DFT results

When the Mg2Sn5(100) surface [P4/mbm] (5.2 Å thin film) is calculated with PET-MAD-S 1.6 (machine-learned potential), the surface energy γ is 0.47 J/m².
When the AgInBi(110) surface [F-43m] (7.2 Å thin film) is calculated with hybrid DFT (HSE06) (remark: doubtful: it includes the strain energy of another functional's geometry), the surface energy γ is 0.40 J/m².
When the RhNiCuZn(110) surface [F-43m] (10.2 Å thin film) is calculated with DFT (PBEsol) (remark: doubtful: the cells may be in different spin or electronic states, so their differences needn't come from the stated change), the surface energy γ is 1.97 J/m².
We ran DFT (r2SCAN) on the (001) surface of thallium(I) chloride (TlCl) [Fm-3m] (12.7 Å thin film) and found that its surface energy γ is 0.07 J/m².
We ran optB88-vdW on the La2IrAg(10-10) surface [R-3m] (12.1 Å thin film) (remark: doubtful: it includes the strain energy of another functional's geometry) and found that its surface energy γ is 1.15 J/m².
When the HfTaGe(100) surface [P4/nmm] (9.5 Å thin film) is calculated with hybrid DFT (HSE06) (remark: doubtful: it includes the strain energy of another functional's geometry), the surface energy γ is 2.52 J/m².
We ran DFT (PBEsol) on the TlTaF6(11-20) surface [R-3m] (7.8 Å thin film) and found that its surface energy γ is 0.05 J/m².
We ran DFT (PBEsol) on the CaAu2AgAl2(10-10) surface [P-3m1] (7.7 Å thin film) and found that its surface energy γ is 1.35 J/m².
We ran GAM on the ZnReF6(11-20) surface [R-3] (12.9 Å thin film) (remark: doubtful: it includes the strain energy of another functional's geometry) and found that its surface energy γ is 0.71 J/m².
When the CsRbHCl(11-20) surface [R3m] (6.8 Å thin film) is calculated with DFT (r2SCAN), the surface energy γ is 0.24 J/m².
When the (100) surface of Sr2Cu2ZnO2S2 [I4/mmm] (6.0 Å film) is calculated with DFT (r2SCAN), the surface energy γ is 0.89 J/m².
We ran DFT (LDA) on the Ta4Ru5Zn(110) surface [P4/mmm] (6.7 Å thin film) (remark: doubtful: it includes the strain energy of another functional's geometry) and found that its surface energy γ is 2.78 J/m².
We ran MACE-MPA-0 (machine-learned potential) on the double perovskite strontium yttrium tantalate(010) surface (5.9 Å thin film) and found that its surface energy γ is 0.96 J/m².
When the Pd6CuGa5(001) surface [P2/m] (6.1 Å thin film) is calculated with HSE12s (remark: doubtful: it includes the strain energy of another functional's geometry), the surface energy γ is 1.07 J/m².
When the Sc4Pt2Ag(0001) surface [R-3m] (7.4 Å thin film) is calculated with DFT (PBEsol), the surface energy γ is 1.09 J/m².
We ran hybrid DFT (HSE06) on the ordered AlP0.4As0.4Sb0.2(11-20) surface [R3m] (8.0 Å thin film) and found that its surface energy γ is 0.73 J/m².